First-principles data

HCl on the clean Ta-terminated (0001) surface of θ-TaN, adsorbed as the whole molecule, 1.12 per square nanometre by r2SCAN+rVV10 (remark: the surface is metastable, as it has a lower form; at best metastable, as a reacted form is lower in r2SCAN+rVV10) -> min. d(Cl–Ta), adsorbate Cl to surface Ta 2.65 angstrom, largest Δr(Cl–H) upon adsorption 0.021 angstrom